Simulation summary

Task: estimate the r2SCAN result for the (110) surface of A15 V3Sb (Pm-3n) (ending in half a plane of Sb over V).
Answer: surface energy σ 2.27 J/m^2